First-principles data

Q: What does r2SCAN give for La4Ce3YN8 [R-3m]?
A: The distance between the nearest cerium and nitrogen atoms is 2.51 Å, the distance between the nearest yttrium and nitrogen atoms is 2.51 Å and the distance between the nearest lanthanum and nitrogen atoms is 2.64 Å.

Q: What does r2SCAN give for Li2PbNpS4 [P2/m]?
A: The electron band mass is 9.40 m_0.